Calculated properties

| Compound | Space group | Case | Method | Remark | Result |
|---|---|---|---|---|---|
| the gas-phase dissociative ionization e⁻ + Ir(allyl)2 → Ir(allyl)⁺ + allyl + 2 e⁻ | - | - | r2SCAN-D4//ωB97X-D3(BJ) | not checked against measurements | thermochemical threshold at 0 K 10.63 eV |
| a-InGaZnO (In:Ga:Zn = 5:1:3) | - | O atom (bonded to 2 In and 2 Zn; 3.04 Å from the defect) at an O vacancy (charge +2; the missing O was bonded to 3 In; nearest metals In at 2.3 Å, In at 2.6 Å, In at 2.6 Å, Zn at 2.9 Å and In at 2.9 Å) | DFT-r2SCAN | not checked against measurements; a learned potential made the glass; without the cell's charged background, about 0.2 eV higher per unit of positive charge; with the core hole its sign may differ | ΔEB(O 1s, initial state) with respect to the pristine-film O average 0.00 eV; change in the atom's initial-state O 1s binding energy on introducing the defect -0.03 eV |
| a-InGaZnO (In:Ga:Zn = 2:1:3) | - | O atom (neighbours Zn at 1.97 Å (which has 4 O), In at 2.05 Å (4 O), In at 2.06 Å (5 O); 2.92 Å from the defect) at an O vacancy holding one H (charge 0; as H on metal; the missing O was bonded to 2 In and 1 Zn; nearest metals Zn at 1.8 Å, In at 2.1 Å, In at 2.3 Å, In at 3.4 Å and Zn at 3.4 Å) | LAK on r2SCAN geometries | a learned potential made the glass; it may ionize in a larger cell; this form is never the stable one in HSE06 | spin-up minus spin-down s-electron count in the atomic PAW sphere 0.005 electrons; p spin population ρp inside the atom's PAW sphere 0.067 electrons |
| the gas-phase reaction CH3CH(CH3)CH(CH3)CH3 → CH3C(CH3)C(CH3)CH3 + H2 | - | - | ωB97M(2)//PBE0-D3(BJ) | not checked against measurements | ΔH_298K of reaction 118.0 kJ/mol |
| the aqueous equilibrium [Mn(H2O)6]²⁺ + C3H2O4²⁻ ⇌ [Mn(C3H2O4)(H2O)4] + 2 H2O | - | ligand, in any protonation state: malonate | r2SCAN-D4/SMD//B3LYP-D4 with 12 explicit outer waters | the same calculation in ωB97M-V/SMD missed its lab check; the method's mean absolute error on like measurements is 1.9 log units | log10 of the complex formation constant at 25 °C 6.0 |
| substitutional Al on the Ru site in amorphous Ru37Ta37N26 | - | averaged over the different sites | RPBE on r2SCAN geometries | not checked against measurements; a learned potential made the glass; only 2 sites gave a value | formation energy of the substitutional atom, bulk Al and Ru references -0.49 eV |
| gaseous CoCl2(OH2)⁺ | - | quintet, cation of: aquadichlorocobalt | ωB97X-D3(BJ) | - | r(Co-Cl) (center to ligand) 2.036 Å; r(Co-O) 1.977 Å; bond angle ∠(Cl–Co–Cl) 129 deg; minimum bond angle θ(Cl–Co–O) 115 deg; maximum Cl-Co-O angle 116 deg |
| Ga(C4H5NO2)(OH)(H2O)4²⁺ (aq) | - | octahedral, singlet, ligand bound by 1 carbonyl O, protonated at amide N; ligand, in any protonation state: succinimidate | ωB97M-V/SMD//B3LYP-D4 with no outer waters | - | ε_HOMO -10.769 eV; lowest unoccupied MO energy (orbital may be spatially diffuse) 0.233 eV; continuum solvation free energy ΔG_solv -937.1 kJ/mol; dipole moment in the center-of-mass frame 20.04 D |
| BaZnPb | P63/mmc | r2SCAN structure | DFT-HSE06 | its Fermi surface is small, so slight doping could change this greatly | ρλ along the a axis at constant λ 147 ×10⁻¹⁶ Ω m²; ρ₀λ product along c (constant mean free path approximation) 387 ×10⁻¹⁶ Ω m²; product of bulk resistivity and electron mean free path ρ0λ (constant λ, conductivity averaged over directions) 185 ×10⁻¹⁶ Ω m² |
| wurtzite Al0.67Sc0.33N with La on 8.33% of the cation sites | - | (0001) film at 0% biaxial strain, one quasi-random Al28Sc16La4N48 cell, lowest unconstrained path found for polarization reversal in 48 formula units | r2SCAN+rVV10 | not checked against measurements | ferroelectric switching energy barrier 60.3 meV per formula unit |
| elementary step Cu(CH3CH(CH2)CH3)* ⟶ Cu* + CH3CH(CH2)CH3* on Al-terminated θ-phase CuAl2(001) | - | - | harmonic transition-state theory on r2SCAN+rVV10//rev-vdW-DF2 | the same calculation in rev-vdW-DF2 missed its lab check on barriers | base-10 logarithm of the forward reaction rate constant in s⁻¹ at 200 °C 6.3; base-10 logarithm of the forward reaction rate constant in s⁻¹ at 300 °C 7.4; base-10 logarithm of the forward reaction rate constant in s⁻¹ at 400 °C 8.1 |
| otherwise H-covered Si(110) | - | reaction SbH3(g) → SbH2* + H* (dissociative adsorption) at two bonded surface atoms (bare Si and bare Si), 1.25 nm² cell | rev-vdW-DF2//r2SCAN+rVV10 | not checked against measurements | E_ads of the unreacted molecule (negative = bound) -0.50 eV; reaction energy with the separated reactants as the zero of energy, to the product -2.53 eV |
| amorphous Al2O3 bearing 7.2 fluorine atoms per square nanometer | - | reaction Ru(tmm)(CO)3 → Ru(tmm)(CO)2* + CO (Ru(tmm)(CO)3 = tricarbonyl(trimethylenemethane)ruthenium), 10 Pa gas pressure, 1.11 nm² cell | transition-state theory on r2SCAN+rVV10 | this method missed its lab check on sticking probabilities; one patch of a glass that a learned potential made; the slab has a lower form | lg(r_net / s⁻¹) per site, competing pathways excluded, T = 150 °C -7.5; lg(r_net / s⁻¹) per site, competing pathways excluded, T = 250 °C -6.3; lg(r_net / s⁻¹) per site, competing pathways excluded, T = 350 °C -5.4; lg(r_net / s⁻¹) per site, competing pathways excluded, T = 450 °C -4.7 |
| hexagonal vanadium diboride | - | r2SCAN-relaxed structure | LAK + Boltzmann transport with a constant mean free path | the same calculation in r2SCAN missed its lab check | ordinary RH at 295 K (H ∥ a, low-field limit, negative if electron-like) -0.273 ×10⁻¹⁰ m³/C; low-field ordinary Hall coefficient RH at 295 K for B ∥ c -0.196 ×10⁻¹⁰ m³/C; orientationally averaged weak-field ordinary Hall coefficient at 295 K -0.248 ×10⁻¹⁰ m³/C |
| SiO2/Si(110) stack | - | Si atom (bonded to 3 Si at 2.35 to 2.37 Å; 0.0 Å from the defect's centre; 0.6 Å into the Si from the interface) at a Si dangling bond (backed by three Si, a centre of the Pb family) (charge -1; 0.6 Å into the Si from the interface) in a stack | PBEsol ΔSCF on HSE06 geometries | atoms' shifts narrowly missed their lab check; one small model of the interface; the frozen core made Si's shifts 12% too large in test molecules | ΔEB(Si 2p) relative to the same atom in the defect-free system -1.32 eV; initial-state component of the Si 2p CLS vs. the same atom in the defect-free cell -1.07 eV; contribution of final-state screening to the silicon 2p XPS shift compared with the same atom without the defect -0.25 eV |
| zinc oxide | - | point defect Ag_Zn, net spin moment: 1 μB for charge 0, 0 μB for charge -1 | HSE06 + one-dimensional multiphonon theory | depends on where the coupling is taken; such values missed their lab check badly, and real capture can be far faster | direct non-radiative multiphonon capture cross-section for electrons at 300 K, defect initially in charge state 0 3.8e-17 cm²; direct non-radiative multiphonon capture cross-section for electrons at 150 K, defect initially in charge state 0 2.7e-17 cm²; direct non-radiative multiphonon capture cross-section for electrons at 450 K, defect initially in charge state 0 5.6e-17 cm²; electron capture coefficient Cn at 300 K by direct multiphonon capture, initial charge state 0 9e-10 cm³/s; Ea of the electron capture cross section around 300 K, defect initially in charge state 0 0.02 eV |
| Sr-doped tetragonal (P42/nmc) Hf0.5Zr0.5O2 with Sr on 3.12% of cation sites and compensating vacancies on 1.56% of O sites | - | coherent with the (001) plane of the polar phase at 0% biaxial strain, in its own most stable orientation, one SQS supercell (Zr16Hf15SrO63) | DFT (LDA) | the same calculation in r2SCAN+rVV10 missed its lab check; the tetragonal cell is distorted, and is tetragonal only on average | tr(ε^S)/3 (static, relative) 32.0; strain-clamped static relative permittivity normal to the film, fourfold axis perpendicular to the film normal 39.8; lowest principal low-frequency permittivity at constant strain, electronic plus ionic 21.3; ε2^S (static, ε1^S ≤ ε2^S ≤ ε3^S, principal values) 31.7; maximum principal value of the clamped static dielectric tensor (constant strain) 42.9 |
| (101)-oriented α-cristobalite SiO2 with a single-silanol surface concentration of 4.9 × 10¹⁴ cm⁻² | - | C atom (in C2H6GaO; bonded to 3 H and C) of the adsorbed product of the step O-GaEt2* + H2O → O-GaEt(OH)* + C2H6 (earlier: GaEt3 binds at O-H and loses Et as C2H6), θ = 0.61 nm⁻² | r2SCAN ΔSCF on r2SCAN+rVV10 geometries | its lab check passed, but had no case like this; the product may have lower forms | C 1s binding energy (referenced to the vacuum level of the adsorbate-free surface, calibrated to one measured line) 290.24 eV |
| Ag at the Σ9 symmetric tilt boundary with GB plane (221) and tilt axis [1-10] in bcc Mo | - | A = 0.89 nm² per solute | RPBE | the same calculation in r2SCAN missed its lab check | E_seg,min (from a bulk Mo substitutional site, negative if bound) -1.01 eV |
| P42/nmc HfO2 with 50 cation% Zr layered plane by plane into adjacent cation planes normal to the polar phase's b-axis | - | no applied stress or strain, modeled with a Hf16Zr16O64 cell | r2SCAN+rVV10 | - | average transverse effective charge Z*T of Zr 5.39 e; average transverse effective charge Z*T of Hf 5.34 e; average transverse effective charge Z*T of O -2.68 e |
| the gas-phase reaction AlH2(iPr-amd) → AlH(iPr-amd) + H | - | iPr-amd: N,N'-diisopropylacetamidinate | PBE0-D3(BJ) | not checked against measurements | ΔH_298K of reaction 346.5 kJ/mol; entropy change of the reaction at 298 K and 1 bar 116 J/(mol K) |
| gas-phase dissociative ionization e⁻ + nBuNH2 → nPr⁺ (rearranged) + CH2NH2 + 2 e⁻ | - | parent molecule: butylamine | ωB97M-V//ωB97X-D3(BJ) | - | thermochemical threshold at 0 K 10.50 eV |
| amorphous InGaZnO4 (a-InGaZnO4) | - | In atom (neighbours O at 2.10, 2.13, 2.15, 2.18, 2.29 and 2.31 Å; nearest metal Zn at 3.10 Å; 4.4 Å from the defect) at an O vacancy holding one H (charge 0; as H on metal; the missing O was bonded to 1 In, 1 Ga and 1 Zn; nearest metals Ga at 1.6 Å, In at 1.8 Å, Ga at 2.6 Å, Ga at 3.5 Å and Ga at 3.6 Å) | DFT-r2SCAN | a learned potential made the glass; the structure isn't a minimum in HSE06; this form is never the stable one in HSE06 | spin-up minus spin-down s-electron count in the atomic PAW sphere 0.003 electrons; p spin population ρp inside the atom's PAW sphere 0.000 electrons; nd↑ − nd↓ in the atom's PAW sphere 0.001 electrons |
| cubic iridium | Fm-3m | bismuth on an iridium site at a coherent twin boundary (CTB) on (111) | DFT-r2SCAN | this method missed its lab check | Δγ per 1% of sites (dilute random solution estimate) -6.2 mJ/m² |